First-principles data

r2SCAN+rVV10 predicts that an inhibitor layer of butyltrihydroxysilane (bound by Si(nBu)(OH)3 → SiC4H11O3* + ½ H2) on clean W(110) (1.48 nm² slab cell, inhibitor loading 0.7 molecules/nm²) has a mean O-W bond length to the surface of 2.18 Å, a mean qB of the largest adsorbed fragment of each molecule of -0.71 e and a dipole moment change per cell with respect to the uninhibited surface (positive end outward = positive) of 0.54 e Å.